Relaxed structures from a DFT study of interstitial B at the C core of the basal 90° Shockley partial in SiC (P63mc)

They can include metastable forms and reference structures, such as a clean host or a free molecule. Learned potentials proposed many of the starting structures, and made any amorphous part.

The defect in the dipole's cell (BC448Si448, charge +3), relaxed in r2SCAN:
897
Lattice="19.5527 -20.1928 -1.5565 17.7566 20.1928 1.5522 0 0 12.3107" pbc="T T T"
Si 8.989 -2.377 -0.17
C 8.889 -5.483 -0.05
C 17.564 -17.965 -0.019
Si 19.359 -17.338 -0.017
C 19.446 -15.449 -0.016
Si 15.937 -14.79 -0.015
Si 21.236 -14.821 -0.017
C 15.968 -12.904 -0.013
C 21.28 -12.921 -0.016
Si 14.206 -12.271 -0.013
Si 19.51 -12.286 -0.014
Si 24.85 -12.314 -0.021
C 14.206 -10.401 -0.012
C 19.521 -10.396 -0.012
C 24.865 -10.403 -0.015
Si 12.432 -9.789 -0.013
Si 17.744 -9.765 -0.01
Si 23.083 -9.76 -0.013
Si 28.432 -9.77 -0.016
C 12.418 -7.919 -0.017
C 17.725 -7.874 -0.008
C 23.077 -7.848 -0.009
C 28.44 -7.839 -0.01
Si 8.884 -7.341 -0.028
Si 14.179 -7.285 -0.009
Si 19.493 -7.243 -0.007
Si 24.858 -7.208 -0.009
Si 30.232 -7.217 -0.018
C 14.143 -5.409 -0.005
C 19.444 -5.352 -0.004
C 24.832 -5.291 -0.003
C 30.256 -5.294 -0.022
Si 10.655 -4.889 -0.01
Si 5.394 -4.82 -0.035
Si 15.888 -4.752 -0.003
Si 21.207 -4.711 -0.006
Si 32.076 -4.699 -0.015
Si 26.619 -4.634 0.026
C 10.662 -3.056 0.009
C 5.457 -2.933 -0.047
C 15.797 -2.86 0.005
C 21.098 -2.812 -0.008
C 32.152 -2.788 -0.02
Si 14.018 -2.26 0.007
Si 3.745 -2.237 -0.021
Si 19.278 -2.201 -0.001
Si 24.657 -2.133 0.012
Si 30.369 -2.125 -0.031
C 13.835 -0.372 0.025
C 3.913 -0.337 -0.01
C 19.074 -0.313 0.004
C 35.977 -0.305 -0.012
C 26.569 -2.69 0.08
Si 12.061 0.223 0.056
Si 27.195 0.552 0.334
Si 9.579 0.246 1.193
C 8.071 -2.958 1.406
Si 25.059 0.542 1.433
C 8.967 2.074 1.431
C 20.215 -17.98 1.525
Si 22.023 -17.358 1.527
C 22.111 -15.465 1.523
C 16.799 -15.431 1.523
Si 18.579 -14.804 1.522
Si 23.911 -14.848 1.518
C 13.323 -12.881 1.527
C 18.62 -12.912 1.524
C 23.949 -12.941 1.52
Si 16.855 -12.278 1.525
Si 22.175 -12.295 1.523
C 11.549 -10.406 1.527
C 16.86 -10.398 1.527
C 22.19 -10.396 1.526
C 27.538 -10.415 1.523
Si 9.774 -9.8 1.524
Si 15.087 -9.775 1.528
Si 20.408 -9.763 1.528
Si 25.759 -9.762 1.524
C 9.768 -7.935 1.514
C 15.068 -7.894 1.529
C 20.394 -7.863 1.531
C 25.762 -7.838 1.529
Si 11.539 -7.331 1.527
Si 16.83 -7.258 1.532
Si 22.169 -7.23 1.53
Si 27.547 -7.2 1.533
C 11.526 -5.474 1.53
C 6.257 -5.433 1.512
C 16.782 -5.372 1.537
C 22.124 -5.333 1.533
C 27.555 -5.275 1.543
Si 8.032 -4.853 1.469
Si 13.261 -4.796 1.534
Si 18.535 -4.728 1.536
Si 23.895 -4.685 1.534
Si 29.379 -4.67 1.53
C 2.873 -2.864 1.53
C 13.202 -2.905 1.546
C 18.428 -2.834 1.54
C 23.786 -2.784 1.534
C 29.446 -2.764 1.53
Si 6.306 -2.405 1.494
Si 11.442 -2.33 1.533
Si 16.627 -2.219 1.548
Si 21.947 -2.181 1.535
Si 33.103 -2.182 1.524
C 6.322 -0.485 1.521
C 1.305 -0.317 1.541
C 21.712 -0.294 1.532
C 33.331 -0.284 1.505
Si 3.098 0.308 1.541
Si 19.904 0.331 1.544
Si 35.144 0.34 1.523
Si 29.925 0.408 1.51
C 3.33 2.194 1.538
C 19.734 2.222 1.546
Si 5.155 2.806 1.528
Si 10.77 2.763 1.53
Si 21.47 2.874 1.543
Si 31.856 2.903 1.539
C 5.238 4.698 1.531
C 10.687 4.655 1.537
C 16.072 4.711 1.546
C 21.4 4.754 1.546
C 31.917 4.782 1.54
Si 7.05 5.301 1.512
Si 12.474 5.314 1.544
Si 17.841 5.358 1.545
Si 23.146 5.413 1.55
Si 28.426 5.468 1.545
C 7.074 7.221 1.529
C 12.443 7.222 1.543
C 17.8 7.252 1.544
C 23.121 7.288 1.546
C 28.425 7.326 1.542
Si 10.653 7.847 1.54
Si 16.013 7.87 1.544
Si 21.341 7.894 1.544
Si 26.651 7.925 1.547
C 10.656 9.765 1.542
C 16.006 9.764 1.544
C 21.329 9.771 1.542
C 26.644 9.784 1.539
Si 14.228 10.398 1.543
Si 19.556 10.398 1.542
Si 24.868 10.392 1.54
C 14.248 12.307 1.545
C 19.569 12.289 1.541
C 24.867 12.262 1.535
Si 16.036 12.926 1.544
Si 21.342 12.899 1.538
C 16.088 14.823 1.545
C 21.378 14.782 1.536
Si 17.882 15.448 1.542
C 17.987 17.347 1.545
Si 16.238 17.99 1.545
Si 27.653 -2.115 1.592
C 11.27 -0.432 1.582
C 16.415 -0.333 1.567
Si 14.594 0.282 1.594
C 14.391 2.174 1.559
C 30.079 2.291 1.552
C 24.919 2.383 1.552
Si 16.163 2.822 1.552
Si 26.663 3.006 1.593
C 26.665 4.85 1.569
C 28.148 -0.246 1.697
B 7.622 -0.451 2.031
C 8.799 -0.56 2.788
Si 8.886 -7.332 3.047
C 8.889 -5.463 3.026
Si 8.92 -2.429 2.978
Si 24.686 -2.133 3.045
C 30.772 -0.254 3.017
C 24.416 -0.243 3.006
Si 7.941 2.717 2.994
C 7.952 4.631 3.033
C 17.56 -17.964 3.06
Si 19.355 -17.336 3.061
C 19.444 -15.446 3.061
Si 15.946 -14.777 3.063
Si 21.234 -14.819 3.06
C 15.974 -12.897 3.065
C 21.278 -12.92 3.061
Si 14.208 -12.273 3.067
Si 19.508 -12.285 3.063
Si 24.852 -12.314 3.057
C 14.208 -10.404 3.067
C 19.52 -10.396 3.066
C 24.866 -10.403 3.063
Si 12.435 -9.794 3.066
Si 17.743 -9.766 3.067
Si 23.084 -9.76 3.065
Si 28.432 -9.769 3.064
C 12.423 -7.928 3.064
C 17.723 -7.874 3.071
C 23.077 -7.848 3.068
C 28.44 -7.838 3.072
Si 14.18 -7.286 3.068
Si 19.492 -7.244 3.07
Si 24.858 -7.208 3.068
Si 30.232 -7.217 3.074
C 14.144 -5.409 3.072
C 19.442 -5.353 3.074
C 24.833 -5.293 3.069
C 30.257 -5.295 3.081
Si 10.654 -4.861 3.059
Si 5.405 -4.813 3.066
Si 15.886 -4.749 3.077
Si 21.205 -4.712 3.073
Si 32.081 -4.706 3.071
Si 26.621 -4.636 3.072
C 10.65 -2.987 3.071
C 5.487 -2.923 3.071
C 15.788 -2.855 3.086
C 21.094 -2.816 3.074
C 32.167 -2.802 3.075
C 26.574 -2.694 3.07
Si 14.001 -2.253 3.098
Si 3.761 -2.246 3.075
Si 19.276 -2.202 3.08
Si 30.396 -2.131 3.068
C 3.918 -0.344 3.103
C 19.069 -0.315 3.08
C 35.976 -0.303 3.07
Si 0.478 0.324 3.086
Si 17.263 0.312 3.095
Si 22.551 0.366 3.054
Si 32.547 0.373 3.054
C 6.05 2.137 3.054
C 11.668 2.113 3.101
C 17.08 2.204 3.089
C 22.36 2.25 3.082
C 32.697 2.258 3.074
C 27.524 2.376 3.14
Si 13.465 2.78 3.099
Si 18.831 2.847 3.083
Si 24.069 2.94 3.102
Si 34.479 2.877 3.072
Si 29.276 3.006 3.085
C 13.38 4.677 3.086
C 18.746 4.732 3.083
C 24.033 4.805 3.098
C 29.296 4.851 3.08
Si 9.76 5.275 3.073
Si 15.161 5.335 3.086
Si 20.501 5.38 3.083
Si 31.068 5.442 3.078
Si 25.781 5.456 3.103
C 9.756 7.201 3.078
C 15.123 7.237 3.083
C 20.465 7.267 3.083
C 25.771 7.317 3.089
Si 7.976 7.857 3.071
Si 13.334 7.857 3.084
Si 18.683 7.881 3.082
Si 23.994 7.913 3.085
Si 29.31 7.926 3.081
C 13.331 9.764 3.083
C 18.672 9.768 3.081
C 23.984 9.778 3.079
Si 11.552 10.411 3.081
Si 16.897 10.399 3.082
Si 22.211 10.398 3.08
C 11.566 12.338 3.084
C 16.916 12.298 3.082
C 22.219 12.281 3.077
Si 13.363 12.944 3.083
Si 18.696 12.918 3.081
Si 23.992 12.88 3.072
C 13.405 14.849 3.083
C 18.746 14.811 3.081
Si 20.53 15.429 3.078
Si 15.214 15.462 3.083
C 15.313 17.365 3.083
Si 18.889 17.978 3.086
C 13.726 -0.37 3.156
Si 11.855 0.214 3.212
Si 5.676 0.286 3.162
Si 27.848 0.574 3.411
Si 8.429 0.244 4.443
C 8.081 -2.998 4.526
Si 29.986 0.545 4.499
C 8.805 2.093 4.535
C 20.213 -17.976 4.598
Si 22.022 -17.352 4.601
C 22.11 -15.461 4.597
C 16.797 -15.433 4.601
Si 18.578 -14.804 4.601
Si 23.911 -14.845 4.594
C 13.321 -12.887 4.606
C 18.619 -12.911 4.602
C 23.949 -12.938 4.595
Si 16.855 -12.278 4.605
Si 22.174 -12.294 4.599
C 11.55 -10.407 4.605
C 16.86 -10.397 4.607
C 22.19 -10.395 4.603
C 27.537 -10.415 4.6
Si 9.774 -9.803 4.599
Si 15.086 -9.774 4.607
Si 20.409 -9.761 4.605
Si 25.759 -9.76 4.602
C 9.768 -7.939 4.586
C 15.067 -7.892 4.609
C 20.395 -7.861 4.608
C 25.76 -7.835 4.607
Si 11.537 -7.33 4.598
Si 16.829 -7.257 4.61
Si 22.171 -7.227 4.608
Si 27.542 -7.191 4.611
C 6.262 -5.45 4.595
C 11.523 -5.47 4.598
C 16.78 -5.372 4.615
C 22.131 -5.327 4.61
C 27.533 -5.251 4.622
Si 8.031 -4.868 4.571
Si 13.263 -4.803 4.614
Si 18.534 -4.729 4.614
Si 23.906 -4.678 4.608
Si 29.335 -4.622 4.607
C 2.878 -2.862 4.614
C 13.205 -2.921 4.63
C 18.425 -2.834 4.618
C 23.82 -2.768 4.602
C 29.33 -2.639 4.603
Si 6.393 -2.289 4.6
Si 16.626 -2.219 4.626
Si 21.96 -2.18 4.607
Si 33.115 -2.182 4.605
C 6.619 -0.38 4.641
C 1.329 -0.316 4.634
C 16.425 -0.332 4.633
C 21.719 -0.294 4.59
C 33.336 -0.285 4.601
Si 19.903 0.332 4.612
Si 35.143 0.341 4.61
Si 25.116 0.4 4.59
C 3.352 2.192 4.625
C 14.407 2.178 4.633
C 19.729 2.221 4.621
C 24.96 2.289 4.629
C 30.128 2.386 4.618
Si 10.701 2.691 4.618
Si 5.188 2.794 4.627
Si 16.17 2.826 4.627
Si 21.465 2.873 4.619
Si 31.888 2.944 4.615
C 10.659 4.618 4.618
C 5.249 4.689 4.612
C 16.077 4.714 4.623
C 21.398 4.755 4.622
C 26.663 4.838 4.644
C 31.933 4.809 4.616
Si 7.06 5.293 4.594
Si 12.458 5.295 4.622
Si 17.843 5.359 4.622
Si 23.14 5.424 4.626
Si 28.425 5.457 4.628
C 7.078 7.217 4.606
C 12.437 7.213 4.621
C 17.801 7.253 4.621
C 23.117 7.295 4.623
C 28.425 7.32 4.622
Si 10.653 7.849 4.617
Si 16.014 7.87 4.621
Si 21.339 7.897 4.621
Si 26.652 7.924 4.625
C 10.657 9.767 4.619
C 16.007 9.765 4.62
C 21.329 9.774 4.619
C 26.644 9.782 4.616
Si 14.229 10.401 4.621
Si 19.556 10.4 4.62
Si 24.869 10.394 4.616
C 14.248 12.309 4.621
C 19.57 12.291 4.619
C 24.87 12.267 4.61
Si 16.037 12.928 4.621
Si 21.345 12.903 4.617
C 16.088 14.825 4.621
C 21.386 14.788 4.617
Si 17.883 15.449 4.621
C 17.989 17.35 4.626
Si 16.238 17.991 4.624
Si 11.443 -2.378 4.655
Si 27.389 -2.086 4.661
Si 3.141 0.305 4.664
Si 14.616 0.285 4.656
Si 26.664 2.987 4.666
C 26.897 -0.238 4.762
C 11.043 -0.548 4.876
C 9.511 -0.559 5.639
Si 8.992 -2.389 6.018
C 17.561 -17.964 6.134
Si 19.355 -17.334 6.135
C 19.445 -15.446 6.138
Si 15.937 -14.789 6.14
Si 21.234 -14.817 6.136
C 15.968 -12.904 6.142
C 21.279 -12.918 6.138
Si 14.206 -12.271 6.143
Si 19.509 -12.285 6.141
Si 24.85 -12.31 6.134
C 14.206 -10.401 6.144
C 19.52 -10.395 6.143
C 24.864 -10.4 6.14
Si 12.432 -9.79 6.145
Si 17.743 -9.765 6.145
Si 23.083 -9.758 6.142
Si 28.432 -9.769 6.14
C 12.417 -7.919 6.144
C 17.724 -7.873 6.148
C 23.077 -7.847 6.146
C 28.44 -7.838 6.145
Si 8.887 -7.352 6.125
Si 14.178 -7.284 6.149
Si 19.493 -7.243 6.148
Si 24.858 -7.207 6.147
Si 30.232 -7.217 6.138
C 8.896 -5.503 6.103
C 30.256 -5.294 6.133
Si 10.655 -4.895 6.149
Si 5.409 -4.806 6.131
Si 21.206 -4.711 6.149
Si 32.075 -4.699 6.141
C 5.496 -2.914 6.124
C 21.098 -2.812 6.147
C 32.151 -2.788 6.134
Si 30.368 -2.125 6.124
C 24.277 -0.261 6.109
C 35.981 -0.304 6.144
C 30.631 -0.225 6.08
Si 22.503 0.363 6.139
Si 32.494 0.376 6.123
Si 7.953 2.734 6.116
C 7.956 4.646 6.135
Si 7.977 7.859 6.149
C 14.141 -5.408 6.157
C 19.443 -5.352 6.151
C 24.832 -5.291 6.152
Si 15.885 -4.75 6.156
Si 26.619 -4.634 6.182
C 10.667 -3.064 6.169
C 15.791 -2.858 6.166
C 26.569 -2.69 6.236
Si 14.008 -2.256 6.174
Si 3.785 -2.236 6.154
Si 19.277 -2.2 6.155
Si 24.658 -2.133 6.167
C 13.804 -0.368 6.198
C 4.047 -0.342 6.203
C 19.073 -0.313 6.159
Si 0.474 0.327 6.159
Si 17.256 0.312 6.174
C 6.094 2.143 6.176
C 11.697 2.117 6.159
C 17.078 2.204 6.169
C 22.354 2.25 6.156
C 32.687 2.257 6.151
C 27.513 2.359 6.216
Si 13.476 2.794 6.164
Si 18.831 2.845 6.163
Si 24.067 2.943 6.151
Si 34.474 2.875 6.151
Si 29.268 2.963 6.173
C 13.386 4.686 6.162
C 18.746 4.731 6.162
C 24.032 4.806 6.159
C 29.291 4.825 6.165
Si 9.762 5.283 6.152
Si 15.164 5.339 6.161
Si 20.502 5.379 6.161
Si 31.063 5.434 6.157
Si 25.782 5.454 6.176
C 9.758 7.207 6.155
C 15.125 7.239 6.16
C 20.466 7.266 6.16
C 25.771 7.316 6.165
Si 13.335 7.857 6.158
Si 18.683 7.882 6.16
Si 23.994 7.912 6.162
Si 29.311 7.926 6.159
C 13.333 9.763 6.158
C 18.672 9.768 6.159
C 23.985 9.777 6.156
Si 11.554 10.407 6.159
Si 16.897 10.399 6.16
Si 22.211 10.397 6.157
C 11.571 12.327 6.162
C 16.916 12.299 6.16
C 22.219 12.278 6.155
Si 13.366 12.942 6.162
Si 18.697 12.919 6.158
Si 23.993 12.872 6.152
C 13.41 14.845 6.164
C 18.748 14.811 6.159
Si 20.532 15.431 6.159
Si 15.217 15.461 6.162
C 15.319 17.363 6.163
Si 18.896 17.979 6.168
Si 5.929 0.249 6.256
Si 12.011 0.225 6.256
Si 27.195 0.553 6.489
Si 9.437 0.207 7.426
C 8.073 -3.031 7.54
Si 8.032 -4.879 7.623
Si 25.059 0.542 7.588
C 8.972 2.096 7.591
C 20.21 -17.977 7.673
Si 22.019 -17.351 7.672
C 22.108 -15.46 7.674
C 16.798 -15.431 7.678
Si 18.579 -14.803 7.677
Si 23.909 -14.843 7.668
C 13.324 -12.882 7.682
C 18.62 -12.911 7.679
C 23.948 -12.937 7.673
Si 16.855 -12.278 7.68
Si 22.174 -12.293 7.677
C 11.549 -10.408 7.684
C 16.86 -10.398 7.683
C 22.19 -10.394 7.681
C 27.538 -10.414 7.679
Si 9.774 -9.802 7.681
Si 15.087 -9.775 7.684
Si 20.408 -9.762 7.683
Si 25.759 -9.761 7.68
C 9.768 -7.939 7.672
C 15.068 -7.894 7.686
C 20.394 -7.863 7.686
C 25.761 -7.837 7.684
Si 11.535 -7.326 7.688
Si 16.83 -7.257 7.688
Si 22.169 -7.23 7.686
Si 27.547 -7.2 7.689
C 6.256 -5.451 7.668
C 11.517 -5.466 7.697
C 16.782 -5.372 7.693
C 22.124 -5.332 7.688
C 27.555 -5.275 7.699
Si 13.252 -4.79 7.695
Si 18.535 -4.728 7.691
Si 23.895 -4.685 7.689
Si 29.379 -4.67 7.686
C 2.879 -2.868 7.681
C 13.182 -2.899 7.711
C 18.428 -2.833 7.696
C 23.787 -2.784 7.69
C 29.446 -2.764 7.685
Si 6.374 -2.356 7.677
Si 11.414 -2.314 7.705
Si 16.626 -2.218 7.705
Si 21.948 -2.181 7.69
Si 33.101 -2.182 7.678
Si 27.653 -2.115 7.748
C 1.324 -0.316 7.69
C 16.413 -0.331 7.722
C 21.713 -0.294 7.687
C 33.327 -0.284 7.658
Si 3.135 0.307 7.7
Si 19.905 0.332 7.698
Si 35.138 0.341 7.674
Si 29.924 0.408 7.665
C 3.339 2.197 7.692
C 14.393 2.177 7.715
C 19.734 2.222 7.7
C 30.079 2.291 7.707
C 24.919 2.383 7.707
Si 5.17 2.802 7.689
Si 10.761 2.76 7.686
Si 16.163 2.824 7.707
Si 21.471 2.874 7.698
Si 31.856 2.904 7.694
Si 26.664 3.006 7.748
C 5.241 4.699 7.686
C 10.691 4.659 7.694
C 16.073 4.713 7.702
C 21.4 4.754 7.701
C 31.916 4.782 7.695
C 26.665 4.85 7.724
Si 7.051 5.31 7.669
Si 12.473 5.315 7.7
Si 17.841 5.359 7.7
Si 23.146 5.413 7.705
Si 28.426 5.467 7.701
C 7.074 7.228 7.684
C 12.444 7.224 7.698
C 17.8 7.253 7.699
C 23.121 7.288 7.701
C 28.426 7.326 7.697
Si 10.655 7.85 7.696
Si 16.014 7.87 7.699
Si 21.342 7.894 7.699
Si 26.651 7.925 7.702
C 10.657 9.767 7.698
C 16.006 9.765 7.699
C 21.33 9.77 7.696
C 26.645 9.783 7.694
Si 14.228 10.399 7.699
Si 19.557 10.399 7.697
Si 24.868 10.39 7.695
C 14.248 12.307 7.7
C 19.572 12.291 7.696
C 24.868 12.257 7.689
Si 16.037 12.927 7.699
Si 21.347 12.903 7.694
C 16.088 14.823 7.7
C 21.389 14.787 7.692
Si 17.883 15.448 7.699
C 17.989 17.347 7.702
Si 16.239 17.991 7.701
C 11.187 -0.422 7.788
Si 14.591 0.285 7.75
C 6.751 -0.52 7.896
C 28.147 -0.246 7.852
C 8.28 -0.529 8.659
Si 8.812 -2.358 9.08
Si 7.936 2.721 9.136
C 17.56 -17.965 9.214
Si 19.354 -17.337 9.213
C 19.444 -15.447 9.216
Si 15.947 -14.778 9.219
Si 21.233 -14.818 9.214
C 15.974 -12.897 9.22
C 21.278 -12.919 9.216
Si 14.208 -12.273 9.222
Si 19.508 -12.286 9.219
Si 24.851 -12.314 9.212
C 14.207 -10.404 9.223
C 19.52 -10.396 9.222
C 24.866 -10.403 9.218
Si 12.434 -9.793 9.222
Si 17.743 -9.766 9.223
Si 23.084 -9.76 9.22
Si 28.431 -9.769 9.22
C 12.422 -7.926 9.221
C 17.724 -7.875 9.226
C 23.077 -7.848 9.224
C 28.44 -7.838 9.228
Si 8.884 -7.336 9.206
Si 14.179 -7.285 9.223
Si 19.493 -7.244 9.226
Si 24.858 -7.208 9.223
Si 30.232 -7.217 9.229
C 8.88 -5.475 9.186
C 14.142 -5.408 9.227
C 19.443 -5.353 9.229
C 24.834 -5.293 9.225
C 30.257 -5.295 9.237
Si 5.404 -4.816 9.214
Si 10.624 -4.834 9.215
Si 15.884 -4.748 9.232
Si 21.206 -4.712 9.228
Si 32.08 -4.706 9.226
Si 26.621 -4.636 9.227
C 5.486 -2.937 9.217
C 10.579 -2.939 9.229
C 15.786 -2.854 9.241
C 21.095 -2.816 9.229
C 32.167 -2.802 9.23
C 26.574 -2.694 9.226
Si 3.77 -2.247 9.219
Si 19.278 -2.202 9.234
Si 24.686 -2.133 9.2
Si 30.395 -2.131 9.223
C 3.949 -0.347 9.239
C 19.073 -0.315 9.233
C 30.771 -0.254 9.172
C 35.968 -0.303 9.216
C 24.416 -0.243 9.161
Si 0.467 0.325 9.223
Si 17.269 0.314 9.246
Si 22.551 0.366 9.209
Si 32.546 0.373 9.209
C 6.055 2.134 9.211
C 17.082 2.205 9.243
C 22.36 2.25 9.238
C 32.696 2.258 9.229
Si 18.832 2.848 9.238
Si 34.478 2.877 9.226
Si 29.276 3.006 9.24
C 7.95 4.639 9.187
C 13.381 4.68 9.242
C 18.747 4.733 9.238
C 29.296 4.85 9.235
Si 9.758 5.277 9.226
Si 15.161 5.336 9.241
Si 20.502 5.38 9.238
Si 31.069 5.442 9.234
C 9.756 7.203 9.233
C 15.124 7.238 9.239
C 20.466 7.267 9.238
C 25.771 7.317 9.244
Si 7.976 7.858 9.227
Si 13.334 7.857 9.239
Si 18.684 7.882 9.237
Si 23.994 7.912 9.24
Si 29.311 7.925 9.237
C 13.331 9.764 9.239
C 18.672 9.768 9.236
C 23.984 9.776 9.234
Si 11.552 10.412 9.237
Si 16.897 10.399 9.237
Si 22.211 10.395 9.235
C 11.565 12.338 9.239
C 16.916 12.298 9.237
C 22.217 12.275 9.233
Si 13.363 12.944 9.238
Si 18.697 12.918 9.236
Si 23.99 12.872 9.227
C 13.404 14.849 9.238
C 18.748 14.809 9.235
Si 20.533 15.428 9.232
Si 15.213 15.462 9.237
C 15.31 17.364 9.236
Si 18.898 17.979 9.237
Si 13.998 -2.249 9.252
C 13.728 -0.366 9.31
Si 5.748 0.245 9.267
C 11.672 2.119 9.256
C 27.524 2.375 9.295
Si 13.464 2.784 9.254
Si 24.069 2.94 9.258
C 24.033 4.805 9.253
Si 25.782 5.455 9.258
Si 11.854 0.222 9.365
Si 27.848 0.574 9.567
Si 8.323 0.217 10.476
Si 22.017 -17.354 10.75
Si 23.909 -14.845 10.746
C 9.767 -7.936 10.746
Si 11.534 -7.322 10.75
C 6.256 -5.457 10.748
C 11.514 -5.457 10.747
Si 8.02 -4.86 10.719
C 8.053 -2.992 10.674
Si 6.362 -2.297 10.75
C 21.719 -0.294 10.746
Si 25.116 0.399 10.746
Si 29.986 0.545 10.655
C 8.786 2.076 10.67
Si 7.056 5.29 10.746
C 20.211 -17.979 10.752
C 22.109 -15.463 10.751
C 16.798 -15.434 10.757
Si 18.579 -14.806 10.757
C 13.321 -12.886 10.761
C 18.62 -12.913 10.758
C 23.949 -12.939 10.751
Si 16.856 -12.279 10.76
Si 22.174 -12.294 10.755
C 11.549 -10.407 10.76
C 16.861 -10.398 10.762
C 22.19 -10.395 10.759
C 27.537 -10.417 10.755
Si 9.774 -9.8 10.757
Si 15.087 -9.774 10.761
Si 20.409 -9.762 10.761
Si 25.759 -9.761 10.758
C 15.068 -7.892 10.763
C 20.396 -7.861 10.764
C 25.76 -7.836 10.763
Si 16.83 -7.258 10.764
Si 22.172 -7.228 10.763
Si 27.542 -7.192 10.767
C 16.782 -5.373 10.768
C 22.131 -5.327 10.766
C 27.533 -5.252 10.777
Si 13.259 -4.801 10.766
Si 18.536 -4.729 10.768
Si 23.906 -4.678 10.763
Si 29.335 -4.622 10.763
C 2.865 -2.868 10.754
C 13.195 -2.921 10.779
C 18.429 -2.835 10.772
C 23.82 -2.768 10.757
C 29.331 -2.639 10.759
Si 11.43 -2.37 10.794
Si 16.631 -2.219 10.777
Si 21.96 -2.18 10.763
Si 33.114 -2.182 10.759
Si 27.389 -2.086 10.816
C 6.553 -0.4 10.819
C 1.298 -0.317 10.763
C 16.436 -0.332 10.783
C 33.335 -0.286 10.755
Si 3.093 0.308 10.763
Si 14.633 0.288 10.798
Si 19.904 0.332 10.767
Si 35.142 0.34 10.761
C 3.336 2.195 10.765
C 14.411 2.179 10.787
C 19.73 2.222 10.777
C 24.96 2.288 10.785
C 30.128 2.386 10.774
Si 10.688 2.683 10.763
Si 5.172 2.802 10.755
Si 16.172 2.828 10.782
Si 21.465 2.873 10.775
Si 31.889 2.943 10.771
Si 26.664 2.986 10.822
C 10.653 4.613 10.772
C 5.242 4.695 10.761
C 16.078 4.715 10.779
C 21.398 4.755 10.777
C 26.663 4.838 10.799
C 31.934 4.808 10.772
Si 12.454 5.293 10.776
Si 17.844 5.36 10.777
Si 23.141 5.424 10.782
Si 28.425 5.457 10.784
C 7.077 7.216 10.762
C 12.435 7.211 10.776
C 17.802 7.253 10.776
C 23.118 7.295 10.779
C 28.425 7.319 10.777
Si 10.651 7.848 10.773
Si 16.015 7.87 10.776
Si 21.339 7.896 10.777
Si 26.652 7.923 10.781
C 10.656 9.766 10.775
C 16.007 9.765 10.776
C 21.328 9.771 10.774
C 26.644 9.781 10.773
Si 14.229 10.4 10.776
Si 19.556 10.399 10.775
Si 24.869 10.391 10.772
C 14.248 12.309 10.776
C 19.569 12.289 10.774
C 24.868 12.261 10.766
Si 16.036 12.927 10.775
Si 21.344 12.899 10.771
C 16.087 14.824 10.775
C 21.384 14.781 10.77
Si 17.882 15.448 10.773
C 17.984 17.348 10.772
Si 16.235 17.991 10.774
C 26.897 -0.238 10.918
C 11.051 -0.538 11.004
C 9.507 -0.546 11.688
C 30.633 -0.226 12.236
Si 7.933 2.706 12.247
C 24.277 -0.261 12.265
Si 0.467 0.325 12.307
Si 5.697 0.284 12.275
Si 17.259 0.312 12.328
Si 22.502 0.363 12.294
Si 32.496 0.376 12.279
C 6.047 2.145 12.312
C 11.696 2.112 12.308
C 17.078 2.204 12.324
C 22.354 2.25 12.311
C 32.688 2.257 12.307
Si 13.479 2.795 12.316
Si 18.831 2.845 12.319
Si 24.067 2.943 12.306
Si 34.476 2.873 12.307
Si 29.269 2.963 12.329
C 7.948 4.627 12.288
C 13.385 4.685 12.316
C 18.746 4.731 12.317
C 24.032 4.806 12.315
C 29.291 4.825 12.321
Si 9.755 5.274 12.304
Si 15.164 5.339 12.315
Si 20.502 5.379 12.317
Si 31.063 5.434 12.313
Si 25.782 5.453 12.332
C 9.755 7.201 12.31
C 15.125 7.239 12.315
C 20.466 7.266 12.316
C 25.771 7.315 12.321
Si 7.975 7.856 12.304
Si 13.334 7.856 12.313
Si 18.683 7.881 12.316
Si 23.994 7.912 12.318
Si 29.31 7.926 12.314
C 13.333 9.761 12.314
C 18.672 9.767 12.314
C 23.984 9.777 12.313
Si 11.554 10.407 12.314
Si 16.897 10.398 12.315
Si 22.21 10.395 12.312
C 11.571 12.327 12.317
C 16.914 12.298 12.315
C 22.216 12.275 12.31
Si 13.366 12.941 12.317
Si 18.695 12.917 12.313
Si 23.991 12.869 12.305
C 13.41 14.845 12.319
C 18.743 14.809 12.312
Si 20.526 15.427 12.307
Si 15.217 15.461 12.316
C 15.319 17.363 12.317
Si 18.885 17.978 12.311
C 27.514 2.359 12.372
